With HSE06-D3(BJ)//r2SCAN+rVV10, we obtain for an inhibitor layer of 3-hexyne (bound by hexyne + H* → C6H11*) on amorphous WO3 with 4.1 OH/nm² (model of the native oxide on W) (1.46 nm² cell) (remark: r2SCAN+rVV10 missed its lab check on layers' densities and losses; one patch of a glass that a learned potential made) a coverage at saturation, defined by site exhaustion or by further molecules gaining over 0.5 eV less than the first of 2.0 molecules per nm².
With LAK on r2SCAN geometries, we obtain for an O atom (bonded to 1 In, 1 Ga and 1 Zn; 2.58 Å from the defect) at an O vacancy (charge +2; the missing O was bonded to 1 Ga and 2 Zn; nearest metals Zn at 1.9 Å, Ga at 2.1 Å, Zn at 2.6 Å, Zn at 2.8 Å and Zn at 3.3 Å) in amorphous InGaZnO4 (remark: such values missed their lab check; a learned potential made the glass) a nuclear quadrupole coupling constant C_Q of ¹⁷O of 4.01 MHz.
With HSE06 (relaxed in HSE06) + transition-state theory with r2SCAN prefactors, we obtain for hydrogen interstitial (H_i) in amorphous Ga-Zn oxide with Ga:Zn = 1:2 (156-atom sample no. 5) (remark: a learned potential made the glass; the activation energy is too high, to judge by measurements) a log₁₀(D / cm² s⁻¹) at 100 °C for EF = E_CBM, including trapping at q = -1 of -20.3, a log₁₀(D / cm² s⁻¹) at 200 °C for EF = E_CBM, including trapping at q = -1 of -16.4, a log₁₀(D / cm² s⁻¹) at 300 °C for EF = E_CBM, including trapping at q = -1 of -13.9 and a log₁₀(D / cm² s⁻¹) at 400 °C for EF = E_CBM, including trapping at q = -1 of -12.1.
With r2SCAN with spin–orbit coupling, we obtain for GaZnLa (P6_3/mmc, No. 194) (r2SCAN structure) a Sharvin conductance per unit area through the (0001) plane of 0.184 ×10¹⁵ S/m², a Sharvin conductance per unit area through the (10-10) plane of 0.241 ×10¹⁵ S/m², a Sharvin conductance per unit area through the (11-20) plane of 0.249 ×10¹⁵ S/m² and a Sharvin conductance per unit area through the (10-11) plane of 0.248 ×10¹⁵ S/m².